Simulation summary

[DFT (PBEsol)] Ag (Fm-3m), neutral N interstitial, 27-atom cell: average DOS within approximately ±0.4 eV of the Fermi level = 0.274 states/eV per atom
[r2SCAN meta-GGA] Nb2VN3 (P-6m2), point defect Ta_Nb (site 1 of 2), 25% Ta: average DOS within approximately ±0.4 eV of the Fermi level = 0.161 states/eV per atom
[r2SCAN meta-GGA] γ-MoC (P-6m2), neutral Mo vacancy, 36-atom cell: average DOS within approximately ±0.4 eV of the Fermi level = 0.280 states/eV per atom
[DFT-LDA] L12 Ni3Fe (Pm-3m), point defect Vac_Ni×, 32-atom cell (remark: doubtful): average DOS within approximately ±0.4 eV of the Fermi level = 0.966 states/eV per atom
[DFT (PBEsol)] TaTi3Si4 (Pmmm), point defect As_Si (site 2 of 2), 12.5% As: average DOS within approximately ±0.4 eV of the Fermi level = 0.567 states/eV per atom
[DFT (PBE)] TaVH (Fdd2): average DOS within approximately ±0.4 eV of the Fermi level = 0.627 states/eV per atom
[r2SCAN meta-GGA] ordered InP0.5Sb0.5 (R-3m): average DOS within approximately ±0.4 eV of the Fermi level = 0.411 states/eV per atom
[DFT (PBE)] C15 YIr2 (Fd-3m): average DOS within approximately ±0.4 eV of the Fermi level = 0.701 states/eV per atom
[DFT (PBEsol)] ordered Zr0.2Ti0.8N (R-3m): average DOS within approximately ±0.4 eV of the Fermi level = 0.392 states/eV per atom, polycrystalline shear modulus in the Voigt-Reuss-Hill approximation = 189.2 GPa, aggregate Young's modulus Y (VRH) = 466.3 GPa, elastic tensor component C11 = 524.9 GPa, elastic tensor component C12 = 147.5 GPa, elastic tensor component C13 = 190.1 GPa
[PBE+D3(BJ)] TiMo2TaS8 (Pmm2), point defect Cl_S (next to 1 Mo and 2 Ti), 1 in 32: average DOS within approximately ±0.4 eV of the Fermi level = 0.473 states/eV per atom
[DFT-LDA] Cr6CdGe (Pm-3): average DOS within approximately ±0.4 eV of the Fermi level = 0.748 states/eV per atom
[DFT-LDA] NbMoRu6 (P4/mmm), point defect Vac_Nb×, under +2% of biaxial strain in the (001) plane, 32-atom cell: average DOS within approximately ±0.4 eV of the Fermi level = 1.198 states/eV per atom